| compound | case | functional | remark | initial-state Si 2p core-level binding energy shift relative to the pristine crystal for an atom 1.7 Å from the defect center [eV] | initial-state Si 2p core-level binding energy shift relative to the pristine crystal, averaged over 2 atoms at 2.5 Å from the defect center (lower value of 2 inequivalent site types at that distance) [eV] | initial-state Si 2p core-level binding energy shift relative to the pristine crystal, averaged over 2 atoms at 2.5 Å from the defect center (higher value of 2 inequivalent site types at that distance) [eV] | initial-state ΔE_B(Si 2p), defective minus perfect crystal, for a single atom 3.5 Å from the defect centre (lower signed value of 2 site types there) [eV] | initial-state Si 2p core-level shift (CLS, binding-energy scale) from pristine bulk for one atom in the shell 3.5 Å from the defect center, higher in value of the shell's 2 site classes [eV] |
|---|---|---|---|---|---|---|---|---|
| 4H-silicon carbide | S_{C}-O_{C} associate, 4H polytype, charge +2, on the C site with 4 Si at 1.89 Å | r2SCAN | such values missed their lab check; the frozen core may make Si's shifts 10 to 20% too large | 1.47 | 1.27 | 1.50 | 0.37 | 1.21 |